Formula & System & Theory & Remark & Shortest edge of the pseudocubic cell [Å] & Middle edge of the pseudocubic cell [Å] & Longest edge of the pseudocubic cell [Å] \\
\hline
Sr:HfO$_2$ in the antipolar Pbca phase, 6.25 cation% Sr, with compensating V_O on 3.12% of O sites & clamped to the polar phase's (111) plane at +2% biaxial strain, in its own lowest orientation, one quasi-random Hf30Sr2O62 cell & LDA & not checked against measurements & 5.020 & 5.092 & 5.231 \\
polar orthorhombic (Pca21) Hf0.5Zr0.5O2 with Er on 6.25% of the cation sites and compensating vacancies on 1.56% of the O sites & clamped to the polar phase's (111) plane at +2% biaxial strain, in its own lowest orientation, one quasi-random Hf15Zr15Er2O63 cell & LDA & not checked against measurements & 5.053 & 5.075 & 5.242 \\
non-polar orthorhombic (Pbcn) HfO2 with Eu on 6.25% of the cation sites and compensating vacancies on 1.56% of the O sites & stress-free, one quasi-random Hf30Eu2O63 cell & r2SCAN & not checked against measurements & 4.955 & 5.233 & 5.707 \\
antipolar orthorhombic (Pbca) Hf0.5Zr0.5O2 with Al on 3.12% of the cation sites and P on 3.12% of the cation sites & stress-free, one quasi-random Hf15Zr15AlPO64 cell & LDA & not checked against measurements & 4.964 & 5.019 & 5.185 \\